At the the study of adsorption in HSE06 (starting from r2SCAN's structures) level, the (110) face of Ti₂PdCu₂ in Immm, #71 shows an adsorption energy of H by HSE06 of -0.88 eV, an adsorption energy of CO by HSE06 of -2.017 eV and an adsorption energy of H less that of CO by HSE06 of 1.13 eV. According to the study of adsorption in HSE06 (starting from r2SCAN's structures), the (111) face of Zr₄Rh₂N in Fd3̄m, #227 has an adsorption energy of H by HSE06 of -1.218 eV. According to the study of adsorption in HSE06 (starting from r2SCAN's structures), the (100) face of Ta₂BeSi in P2₁/m, #11 has an adsorption energy of H by HSE06 of -0.924 eV. At the the study of adsorption in HSE06 (starting from r2SCAN's structures) level, the (10-13) surface of Sc2Hf3N4 in P-3m1 shows an adsorption energy of H by HSE06 of -1.61 eV.